* BaC4N4S4Sr (space group C2): PBE0 (remark: doubtful: it includes the strain energy of another functional's geometry) energy of mixing ΔE_mix (reference states: BaC2N2S2 and SrC2N2S2, both in space group C2/c) 1.455 meV atom⁻¹
* NiPtSi2(010) slab (space group Pmc2_1), thickness t = 17.4 Å: r2SCAN+rVV10 surface energy per unit area 2.51 J/m2
* titanium trisulfide, neutral Ti monovacancy in a sheet, supercell of 32 atoms: GGA-PBEsol (remark: doubtful) work function Φ 5.37 eV
* Cr3Te4 (space group C2/m): GGA-PBE average volume per atom 24.7 Å³ per atom
* Cr3FeO6 (space group R3), neutral Li interstitial, 40-atom cell: GGA-PBEsol calculated max. energy gap near E_F 0.404 eV, calculated gap between the highest occupied and lowest unoccupied levels 0.000 eV
* alpha-lithium oxide(111) slab, thickness t = 21.4 Å: GGA-PBE electron affinity (EA) 0.98 eV
* WMoS2Se2 (space group Cm), sheet, 1 layer: HSE06@PBE ionization potential (IP) 5.60 eV
* LiNa2Ni3O6 (space group P-1): GGA-PBE total magnetic moment per atom 0.25 μB per atom
* CsRb4Ca2As3 (space group I4/mmm), neutral As vacancy (4-fold site), 30-atom cell, from the pure elements: SevenNet-0 (machine-learned potential) energy of formation 2.63 eV
* InBP2 (space group R3m), (11-20) surface, 5.4 Å film: GGA-PBE (remark: doubtful: the gap is so narrow that the bands may be crossed or inverted) calculated energy band gap 0.08 eV
* ordered AlP0.5As0.5 (space group R3m), Ga-for-Al substitution (next to 1 As and 3 P), 1 in every 14 substituted: GGA-PBEsol substitutional energy 0.35 eV
* antimony telluride (space group R-3m), neutral Sb monovacancy, 35-site supercell, μ_Sb at the Sb-rich limit: PBE+D3(BJ) (remark: doubtful) energy of formation 1.31 eV
* LaOS(110) slab (space group Cmce), thickness t = 10.7 Å: GGA-PBEsol surface energy per unit area 0.97 J/m2
* C2CrMo(10-10) slab (space group P-3m1), thickness t = 4.9 Å: GGA-PBEsol (remark: doubtful) average DOS within approximately ±0.2 eV of the Fermi level 0.872 states/eV per atom
* HfSeS (space group P3m1), Ga substituting for Hf (site 1 of 2), 1 in 8: SevenNet-0+D3(BJ) (machine-learned potential) substitutional energy 3.17 eV
* ilmenite sodium antimonate(10-11) slab, thickness t = 9.0 Å: r²SCAN (remark: doubtful: it includes the strain energy of another functional's geometry) surface energy per unit area 1.13 J/m2